Crystal  System  Functional  Remark  Result
hydroxylated anatase TiO2(001) with 4.7 terminal OH/nm²  reaction (O)2Ti(NMe2)2* + H2O → (O)2Ti(NMe2)(OH)* + HNMe2 (co-reactant's ligand exchange; following O-H* + Ti(NMe2)4 → O-Ti(NMe2)3* + HNMe2 and then O-H* + O-Ti(NMe2)3* → (O)2Ti(NMe2)2* + HNMe2; the grafted Ti is bonded to two O of the surface), 1.28 nm² simulation cell  RPBE//r2SCAN+rVV10  r2SCAN+rVV10 missed its lab check on barriers; the starting fragment isn't quite the equation's  apparent activation energy (TS relative to the separated reactants) 0.55 eV; barrier for the back reaction of the adsorbed products 1.20 eV; overall reaction barrier, maximum energy rise from any state to a subsequent state, including product desorption 0.84 eV
amorphous SiOCN with 11% H (modelled as Si40O40N18C10H14)  reaction Si-O + H2S → Si-SH + H-O of one molecule with one Si-O bond, at one 1.63 Å bond picked for a low transition state, with the attacked Si bonded to 4 O, and the leaving O to 2 Si at an angle of 144° to the bond  r2SCAN on r2SCAN+rVV10 geometries  barely checked against measurements; the glass is a bond-switching model; probably about 0.2 eV too low, to judge by coupled cluster on molecules  transition-state energy relative to the gas-phase molecule and pristine glass 1.25 eV; Ea (from the molecule's lowest state next to the bond) 1.56 eV
non-crystalline GeSe2  reaction Ge-Se + HCl → Ge-Cl + H-Se of one molecule with one Ge-Se bond, one bond chosen for product stability, 2.4 Å long, coordination 4 Se at the attacked Ge and 2 Ge at the leaving Se, angle at that Se 79°  PBE0-D3(BJ) on r2SCAN+rVV10 geometries  barely checked against measurements; a learned potential made the glass; probably about 0.2 eV too low, to judge by coupled cluster on molecules; the highest of 3 saddles  transition-state energy relative to the gas-phase molecule and pristine glass 0.52 eV; Ea (from the molecule's lowest state next to the bond) 0.96 eV
H-free amorphous silicon oxycarbide with 9 at.% C (Si42C10O64 model)  reaction Si-C + HCl → Si-Cl + H-C of one molecule with one Si-C bond, for cleavage of one typical Si–C bond of length 1.89 Å, Si center bound to 2 O and 2 C, departing C bound to 4 Si, angles at C of 82°, 112° and 120° to the bond  PBE0-D3(BJ) on r2SCAN+rVV10 geometries  barely checked against measurements; the glass is a bond-switching model; probably about 0.2 eV too low, to judge by coupled cluster on molecules  transition-state energy relative to the gas-phase molecule and pristine glass 2.90 eV; Ea (from the molecule's lowest state next to the bond) 3.33 eV
non-crystalline La2O3  reaction La-O + NH3 → La-NH2 + H-O of one molecule with one La-O bond, single representative site, r(La–O) = 2.34 Å, 7 O on the attacked La, 4 La on the leaving O, angles to the bond 96°/102°/102°  r2SCAN+rVV10  barely checked against measurements; a learned potential made the glass; other bonds change too; probably about 0.2 eV too low, to judge by coupled cluster on molecules; the search is unsure in glasses with a metal; the attacked bond doesn't fully break; a higher saddle may lie on the way  transition-state energy relative to the gas-phase molecule and pristine glass 1.22 eV
hydrogenated amorphous silicon, with 10% H (modelled as H12Si108)  reaction Si-H + HCl → Si-Cl + H2 of one molecule with one Si-H bond, at one 1.49 Å bond picked for a low transition state, with the attacked Si bonded to H at 1.49, Si at 2.40, Si at 2.44 and Si at 2.47 Å, and the leaving H to 1 Si  PBE0-D3(BJ) on r2SCAN+rVV10 geometries  barely checked against measurements; a learned potential made the glass; other bonds change too; some cells of the glass have a lower form; probably about 0.2 eV too low, to judge by coupled cluster on molecules; the highest of 2 saddles; a higher saddle may lie on the way  transition-state energy relative to the gas-phase molecule and pristine glass 0.57 eV
hybrid organosilica glass (SiCOH) with CH2 substituted for one in four bridging oxygens (simulation cell Si32C16O48H32)  reaction Si-C + HBr → Si-Br + H-C of one molecule with one Si-C bond, for one representative 1.85 Å Si–C bond, attacked Si coordinated by 2 O and 2 C, leaving C by 2 H and 2 Si, at 110°, 110° and 111° to the breaking bond  PBE0-D3(BJ) on r2SCAN+rVV10 geometries  barely checked against measurements; the glass is a bond-switching model; probably about 0.2 eV too low, to judge by coupled cluster on molecules  transition-state energy relative to the gas-phase molecule and pristine glass 1.37 eV; Ea (from the molecule's lowest state next to the bond) 1.94 eV
Si(110), with one F on each top Si atom  etch step (*Si)SiF3 + Cl(g) → *Si• + SiClF3(g) (Cl• breaking the last Si-Si back bond; once the site has reacted with 2 F2), 1.25 nm² cell  HSE06-D3(BJ)//r2SCAN+rVV10  this method missed its lab check on barriers; a barrierless path may exist; semilocal DFT tends to lower or remove radicals' barriers; without the halogen atom's spin-orbit coupling  energy of the transition state relative to the isolated reactants 0.38 eV